Calculated properties

Cs3Pm2HoS6 (C2/m) was studied in r2SCAN+rVV10, where its ⟨V_Bader⟩(Cs) equals 35.6 Å3, its ⟨V_Bader⟩(Pm) equals 18.6 Å3, its ⟨V_Bader⟩(Ho) equals 15.6 Å3 and its ⟨V_Bader⟩(S) equals 32.7 Å3. V4W3Cr2 (C2/m) was studied in DFT-r2SCAN, where its ⟨V_Bader⟩(V) equals 10.8 Å3, its ⟨V_Bader⟩(W) equals 18.5 Å3 and its ⟨V_Bader⟩(Cr) equals 12.3 Å3. NaC2O3N2H3 (P21/m) was studied in DFT-r2SCAN, where its ⟨V_Bader⟩(Na) equals 8.6 Å3, its ⟨V_Bader⟩(C) equals 9.7 Å3, its ⟨V_Bader⟩(O) equals 15.5 Å3, its ⟨V_Bader⟩(N) equals 11.1 Å3 and its ⟨V_Bader⟩(H) equals 4.3 Å3. KLuGeS3 (P21/m) was studied in r2SCAN+rVV10, where its ⟨V_Bader⟩(K) equals 21.3 Å3, its ⟨V_Bader⟩(Lu) equals 13.5 Å3, its ⟨V_Bader⟩(Ge) equals 17.5 Å3 and its ⟨V_Bader⟩(S) equals 31.8 Å3.